Calculated properties

According to Boltzmann equation in PET-MAD, on a structure that the potential relaxed and DFT didn't, calcium bromide iodide (CaIBr) (space group #62) (temperature: 300) has a share of the lattice thermal conductivity that is tunnelling between modes at 300 K by the Boltzmann equation in a learned potential of 9 %, a share of the heat-carrying phonons' scattering that is by four-phonon collisions at 300 K by the Boltzmann equation in a learned potential of 20 % and a free path beyond which half of the heat is carried at 300 K by the Boltzmann equation in a learned potential of 13.8 nm.

According to Boltzmann equation in PET-MAD, on a structure that the potential relaxed and DFT didn't, tantalum oxynitride (TaON) (space group #109) (temperature: 300) has a share of the lattice thermal conductivity that is tunnelling between modes at 300 K by the Boltzmann equation in a learned potential of 5 %, a share of the heat-carrying phonons' scattering that is by four-phonon collisions at 300 K by the Boltzmann equation in a learned potential of 11 % and a free path beyond which half of the heat is carried at 300 K by the Boltzmann equation in a learned potential of 15.4 nm.

According to Boltzmann equation in PET-MAD, on a structure that the potential relaxed and DFT didn't, SrLa2O4 (space group #166) (temperature: 300) has a share of the lattice thermal conductivity that is tunnelling between modes at 300 K by the Boltzmann equation in a learned potential of 8 %, a share of the heat-carrying phonons' scattering that is by four-phonon collisions at 300 K by the Boltzmann equation in a learned potential of 8 % and a free path beyond which half of the heat is carried at 300 K by the Boltzmann equation in a learned potential of 7.9 nm.

According to Boltzmann equation in PET-MAD, on a structure that the potential relaxed and DFT didn't, CaCd2P2 (space group #164) (temperature: 300) has a share of the lattice thermal conductivity that is tunnelling between modes at 300 K by the Boltzmann equation in a learned potential of 2 %, a share of the heat-carrying phonons' scattering that is by four-phonon collisions at 300 K by the Boltzmann equation in a learned potential of 10 % and a free path beyond which half of the heat is carried at 300 K by the Boltzmann equation in a learned potential of 43.7 nm.

According to Boltzmann equation in PET-OMat, on a structure that the potential relaxed and DFT didn't, Cu3VTe2S2 (space group #111) (temperature: 300) has a share of the lattice thermal conductivity that is tunnelling between modes at 300 K by the Boltzmann equation in a learned potential of 3 %, a share of the heat-carrying phonons' scattering that is by four-phonon collisions at 300 K by the Boltzmann equation in a learned potential of 10 % and a free path beyond which half of the heat is carried at 300 K by the Boltzmann equation in a learned potential of 77.0 nm.

According to Boltzmann equation in PET-MAD, on a structure that the potential relaxed and DFT didn't, Mg2ZnF6 (space group #150) (temperature: 300) has a share of the lattice thermal conductivity that is tunnelling between modes at 300 K by the Boltzmann equation in a learned potential of 16 %, a share of the heat-carrying phonons' scattering that is by four-phonon collisions at 300 K by the Boltzmann equation in a learned potential of 4 % and a free path beyond which half of the heat is carried at 300 K by the Boltzmann equation in a learned potential of 32.0 nm.

According to Boltzmann equation in PET-MAD, on a structure that the potential relaxed and DFT didn't, Rb2LiSeBr (space group #129) (temperature: 300) has a share of the lattice thermal conductivity that is tunnelling between modes at 300 K by the Boltzmann equation in a learned potential of 13 %, a share of the heat-carrying phonons' scattering that is by four-phonon collisions at 300 K by the Boltzmann equation in a learned potential of 18 % and a free path beyond which half of the heat is carried at 300 K by the Boltzmann equation in a learned potential of 6.0 nm.

According to Boltzmann equation in PET-MAD, on a structure that the potential relaxed and DFT didn't, Pt4SeS3 (space group I-42m) (temperature: 300) has a share of the lattice thermal conductivity that is tunnelling between modes at 300 K by the Boltzmann equation in a learned potential of 0.0 %, a share of the heat-carrying phonons' scattering that is by four-phonon collisions at 300 K by the Boltzmann equation in a learned potential of 9 % and a free path beyond which half of the heat is carried at 300 K by the Boltzmann equation in a learned potential of 182.0 nm.